| Formula | System | Theory | Remark | Quadrupole coupling C_Q of ¹¹⁵In [MHz] |
|---|---|---|---|---|
| non-crystalline InGaZnO4 formed by cooling at 3 kelvin per picosecond | In atom (bonded to 5 O; 2.50 Å from the defect) (the higher in coupling of 2 such) at an O vacancy holding two H (charge +2; as one H on metal and a hydroxyl; the missing O was bonded to 2 In and 1 Zn; nearest metals In at 2.1 Å, Zn at 2.1 Å, In at 2.2 Å, Ga at 2.9 Å and Zn at 3.4 Å) | HSE06 on r2SCAN geometries | such values missed their lab check, which had only other elements; a learned potential made the glass | 421 |